Simulation summary

With r2SCAN with HSE06 band edges, we obtain for interstitial Ar in cubic Y2O3 (Ia-3) (remark: the carriers may be the host's own; a lower state may be missing; the guest may have taken a host atom's site; a further charge may be stable) a highest stable charge of 2 e. Calculations on the reaction 1/2 [RhCl(CO)2]2(g) + 1/10 Si2H6(g) → Rh(s) + 1/5 SiCl2(g) + 2 CO(g) + 3/5 HCl(g) with ωB97M(2) with measured sublimation enthalpies (remark: the same calculation in ωB97M-V missed its lab check) yield a reaction enthalpy at 298 K of 1.06 eV. With HSE06 on r2SCAN geometries, we obtain for an O atom (neighbours Zn at 1.88 Å (which has 3 O), Zn at 1.90 Å (4 O), In at 2.07 Å (5 O); H at 2.27 Å; 2.27 Å from the defect) at an O vacancy holding two H (charge +1; as two H on metals; the missing O was bonded to 1 In and 3 Zn; nearest metals Zn at 1.8 Å, Zn at 2.1 Å, In at 2.1 Å, Zn at 2.6 Å and Zn at 3.5 Å) in amorphous oxide with a metal composition of In:Ga:Zn = 1:1:2 (remark: a learned potential made the glass; this form is never the stable one in HSE06) an isotropic ¹⁷O hyperfine coupling of -14.3 MHz, a principal ¹⁷O hyperfine value (smallest in size) of 1.6 MHz, a principal ¹⁷O hyperfine value (middle in size) of 1.8 MHz and a principal ¹⁷O hyperfine value (largest in size) of -46.3 MHz. With ωB97M-V/SMD//B3LYP-D4, we obtain for the intermediate in the aqueous oxidation of the Si-Si bond of Si(SiH3)(OH)2-SiH3 (a cluster model of silicon) by H2O2 with NH3 (3 further explicit waters, etchant at 1 mol/L, its parts already together, multistep oxidation; at this point: adduct) a Si-Si Wiberg bond order (bond to the leaving group) of 0.87, an intrinsic atomic orbital charge on the central Si of 1.10 e and an intrinsic atomic orbital charge on the leaving Si of 0.29 e. Calculations on nonstoichiometric perovskite SrHfO3 missing 1 Sr and 1 O per 8-formula-unit supercell (configuration: lowest-energy found, stress: none, space group: Pm, axes: pseudocubic (a ≤ b ≤ c)) with DFT-LDA (remark: not checked against measurements) yield a lattice constant a of 4.028 Å, a lattice constant b of 4.039 Å, a lattice constant c of 4.054 Å, a volume per formula unit of 65.95 Å³, a mean bond angle at the anions that join octahedra of 158.0 degrees and a largest deviation of a cell angle from 90° of 0.6 degrees. Calculations on the etch step (*Si)(*SiH)2SiH + HF(g) → (*SiH)2SiHF + *SiH (HF breaking the Si-Si back bond) on Si(110), with one H on each top Si atom (1.25 nm² cell) with r2SCAN+rVV10 (remark: not checked against measurements) yield an adsorption energy before reaction (negative if bound) of -0.14 eV and a reaction energy (from the separated reactants to the product) of -0.65 eV. Calculations on the gas-phase dissociative electron attachment e⁻ + CrOF → CrO + F⁻ with PBE0-D3(BJ)//ωB97X-D3(BJ) (remark: not checked against measurements) yield a thermochemical threshold energy at 0 K of 2.20 eV. Calculations on an O atom (neighbours Ga at 1.87 Å (which has 4 O), Zn at 1.99 Å (4 O), In at 2.04 Å (5 O)) in amorphous InGaZnO4 (cooled at 3 K/ps) (defect-free, quenched sample 2) with LAK ΔSCF on r2SCAN geometries (remark: not checked against measurements; a learned potential made the glass) yield a core-level O 1s binding-energy shift (relative to its element's mean in the defect-free film) of 0.18 eV. Calculations on Sr-doped anatase TiO2 with 1 Sr substituting for Ti and 1 oxygen vacancy per 16 formula units (configuration: lowest-energy found, stress: none, space group: Pm) with r2SCAN+rVV10 (remark: not checked against measurements) yield a mean bond length of Ti of 1.928 Å, an effective coordination number of Ti of 5.5, a mean bond length of Sr of 2.407 Å and an effective coordination number of Sr of 5.8. With PBEsol (partly with r2SCAN force constants) + T-matrix and Boltzmann transport, we obtain for Li_i in wurtzite beryllium monoxide (charge state +1, free-carrier scattering neglected, defect concentration 1 × 10²⁰ cm⁻³, directionally averaged) (remark: the same calculation in r2SCAN missed its lab check on dopants that give free carriers; the defect's scattering is probably a little low) a lattice thermal conductivity at 300 K (with only the defect's force-constant change, as if it had no mass) of 266 W/(m K). With DFT (r2SCAN), we obtain for C on Ga's site in CuAu-ordered GaAlAs2 (P-4m2) (an ordered alloy) a Bader charge of the C atom (defect charge +1) of -0.81 e, a Bader charge of the C atom (defect charge 0) of -0.71 e and a Bader charge of the C atom (defect charge -1) of -0.89 e. With HSE06+D3(BJ)//r2SCAN+rVV10, we obtain for the Mo_6 cluster supported on bare rutile TiO2(110) (minimum-energy configuration found, non-reacted with the surface) (remark: the same calculation in r2SCAN+rVV10 missed its lab check; the program warned about an electronic state; depends on the slab's thickness) a binding energy per atom against isolated adatoms (positive if bound) of 1.55 eV, a binding energy per atom against free atoms (positive if bound) of 3.79 eV and an energy to split into adsorbed clusters of 4 and 2 atoms of 2.30 eV. Calculations on the gas-phase dissociation Ru(CO)3(tBu-dad) → Ru(CO)3 + tBu-dad (tBu-dad: 1,4-di-tert-butyl-1,4-diazabutadiene) with ωB97M-V//ωB97X-D3(BJ) (remark: not checked against measurements) yield a bond dissociation energy at 0 K of 2.44 eV. Calculations on an O atom (bonded to 1 In, 2 Ga and 1 Zn; 3.34 Å from the defect) at interstitial H (charge -1; as a hydroxyl; nearest metals Ga at 2.4 Å, In at 2.4 Å, Zn at 2.5 Å, Zn at 2.7 Å and In at 3.1 Å) in amorphous oxide with a metal composition of In:Ga:Zn = 2:2:1 with HSE06 on r2SCAN geometries (remark: such values missed their lab check; a learned potential made the glass; metals trap two of the electrons, and in HSE06 such forms are almost never as stable as charge +1; includes a lasting rearrangement of the glass) yield a quadrupole coupling C_Q of ¹⁷O of -2.79 MHz. With DFT (PBEsol), we obtain for m-phase ZrO2 (P21/c) containing aluminum at 6.25% and vanadium at 6.25% of all cations (no applied stress, one SQS realization with cell contents Zr28Al2V2O64) (remark: not checked against measurements) a shortest edge of the pseudocubic cell of 5.094 Å, a middle edge of the pseudocubic cell of 5.136 Å and a longest edge of the pseudocubic cell of 5.319 Å. With ωB97M-V/SMD//B3LYP-D4, we obtain for the aqueous cleavage of the Si-Si bond of SiF-Si across the dimer of a nine-atom cage cut from Si(100) and capped with H (a cluster model of silicon) by water (direct pathway with no adduct intermediate, in pure water, 3 extra water molecules treated explicitly) (remark: this method missed its lab check; a lower path may exist) a Gibbs energy barrier at 25 °C (largest rise from the reactants or any minimum reached first) of 81.9 kJ/mol and a log10 of the Eyring rate per bond in s⁻¹ (25 °C, in pure water) of -1.6. With RPBE//r2SCAN+rVV10, we obtain for the reaction Zn* + 2 F* + 2 SiBr4(g) → Zn vacancy + ZnBr2(g) + 2 SiFBr3(g) at a top Zn atom (originally bonded to 5 F) on ZnF2 (110) (1.65 nm² supercell) (remark: r2SCAN+rVV10 missed its lab check on which materials etch) an overall reaction energy per atom removed of -0.64 eV. Calculations on an extra Si atom in amorphous TiN (relaxed from the largest voids, mean over sites) with DFT (r2SCAN) (remark: not checked against measurements; a learned potential made the glass; the glass settled further at some sites) yield a solution energy (against bulk Si) of 0.56 eV. Calculations on gaseous Ga2Br6 in the saturated vapor over solid Ga2Br6 (molecular crystal, sp. gr. P21/c, Z(primitive) = 2) with rev-vdW-DF2 (remark: this method missed its lab check on differences between like compounds; melting and decomposition are ignored; a very soft mode may overstate the entropy and pressure; this functional's sublimation energies depend on the pseudopotentials) yield a mole fraction (at the temperature where the vapor pressure is 1 Torr) of 0.66. Calculations on the gas-phase DEA reaction YBr3 + e⁻ → YBr2 + Br⁻ with ωB97M-V//ωB97X-D3(BJ) (remark: not checked against measurements) yield a thermochemical threshold energy at 0 K of 1.39 eV. Calculations on a stack of α-In2Se3-type In2S3 (fourfold side down), α-In2Se3-type In2S3 (fourfold side up) and α-In2Se3-type In2S3 (fourfold side up) (bottom to top) in AbBcA BaCcB CbAaC stacking (sites lettered from the bottom, anions in capitals) with HSE06-D3(BJ) on r2SCAN+rVV10 geometries (remark: not checked against measurements) yield an electrostatic potential step (vacuum above minus below) of 1693.8 mV and an out-of-plane 2D polarization (positive upward) of 14.997 pC/m. Calculations on the gas-phase reaction AlCl2(NiPr2) → AlCl2(NHiPr) + propene with transition-state theory on CCSD(T)//PBE0-D3(BJ) (remark: not checked against measurements) yield a log10 of the high-pressure rate constant in s⁻¹ (200 °C) of -19.4, a log10 of the high-pressure rate constant in s⁻¹ (300 °C) of -13.7 and a log10 of the high-pressure rate constant in s⁻¹ (400 °C) of -9.6. With RPBE on rescaled PBEsol geometries, we obtain for a suspended (10-10)-oriented film, 1.06 nm in thickness, of cobalt metal (P63/mmc, No. 194) (10 atomic layers thick, outermost Co layer on each side 0.71 Å from the subsurface layer before relaxation) (remark: this method missed its lab check on elements' work functions) a work function of 4.53 eV. Calculations on one V atom on free-standing monolayer 1H-NbS2 with two S vacancies, one in each face and as close as they can be (at the transition state for passing through) with rev-vdW-DF2 yield a deformation energy of the sheet of 4.64 eV. With one-shot HSE06 on r2SCAN+rVV10 orbitals and geometries, we obtain for a free-standing ZrO2 slab (parent phase: cubic Fm-3m, orientation: (111), cation layers: 2) (clean surface, symmetry-constrained) (remark: not checked against measurements; keeps its phase only while its symmetry is held; the k-mesh can miss a band edge) an ionisation energy (mean of both faces) of 7.96 eV, an electron affinity (mean of both faces) of 2.29 eV and a computed band gap (counting any surface states) of 5.67 eV. Calculations on substitutional Cl on the S sublattice next to an adjacent V_S in the same S sublayer of unsupported monolayer 2H-MoS2 with hybrid DFT (HSE06) (remark: such sites, shapes and spins missed their lab check) yield a net spin moment (charge +1) of 0.0 μB, a distance from the Cl atom to its nearest neighbour, Mo (charge +1) of 2.43 Å, a Bader charge of the Cl atom (charge +1) of -0.52 e, a net spin moment (charge 0) of 1 μB, a distance from the Cl atom to its nearest neighbour, Mo (charge 0) of 2.46 Å and a Bader charge of the Cl atom (charge 0) of -0.53 e. Calculations on a shorted parallel-plate capacitor made of (0001)-oriented WZ Al0.67Sc0.33N and (111)-oriented, titanium-terminated TiN electrodes (tFE = 12 cation layers, ordered alloy (minority-cation zigzag chains), B1-TiN strained to match the FE, single domain, abrupt electrode/FE interfaces) with r2SCAN+rVV10 (remark: not checked against measurements) yield a mean out-of-plane polar cation-anion offset in the bulk of 0.50 Å. With r2SCAN+rVV10, we obtain for Gd–Sc co-doped polar o-phase HfO2 (Pca2_1) with Gd on 6.25% and Sc on 6.25% of cation sites, compensated by vacancies on 3.12% of O sites (cell relaxed to zero stress, single Hf28Gd2Sc2O62 SQS, all units switched together via the tetragonal structure) (remark: this method missed its lab check; real films switch at far lower fields) an intrinsic coercive field from the path's steepest slope (forward) of 10.6 MV/cm and an intrinsic coercive field from the path's steepest slope (backward) of 7.7 MV/cm. Calculations on the nearest metal to an H on metal at an O vacancy holding one H (charge +1) in amorphous oxide with a metal composition of In:Ga:Zn = 3:1:1 with HSE06 ΔSCF on r2SCAN geometries (remark: not checked against measurements; a learned potential made the glass; without the cell's charged background, about 0.2 eV higher per unit of positive charge; some sites include a lasting rearrangement of the glass) yield a core-level In 3d binding-energy shift (relative to its element's mean in the defect-free film, mean over 5 sites where that is In) of 0.11 eV, a core-level In 3d binding-energy shift (relative to its element's mean in the defect-free film, lowest of 5 sites where that is In) of -0.17 eV and a core-level In 3d binding-energy shift (relative to its element's mean in the defect-free film, highest of 5 sites where that is In) of 0.30 eV. Calculations on polar Pca2₁ orthorhombic Hf0.5Zr0.5O2 (single-domain (101) epitaxial film at -3% in-plane biaxial strain, single Hf16Zr16O64 SQS, 1 ∥ long axis, 3 ∥ polarization defined relative to the fluorite phase) with r2SCAN+rVV10 (remark: not checked against measurements) yield an elastic constant C11 of 449 GPa, an elastic constant C22 of 384 GPa, an elastic constant C33 of 389 GPa, an elastic constant C23 of 138 GPa, an elastic constant C13 of 139 GPa and an elastic constant C12 of 200 GPa. Calculations on ZnEt2 adsorbed on Ir(111), with a quarter layer of O in fcc hollows (2×2) (coverage 0.98 per nm², reacted: split into ZnC2H5 (on Ir) and C2H5 (on Ir), 1 Zn-C bond opened) with r2SCAN+rVV10 yield a nonlocal dispersion term of the adsorption energy of -0.70 eV. Calculations on Si-Si scission by OH⁻(aq) (Si model cluster: Si(SiH3)(OH)F-SiH3) (associative pathway, 3 additional explicit waters, etchant concentration 1 mol/L) with DLPNO-CCSD(T)/CBS//B3LYP-D4 plus ωB97M-V/SMD solvation (remark: this method missed its lab check) yield a Gibbs energy of the product complex relative to the separated reactants (25 °C) of -135.5 kJ/mol.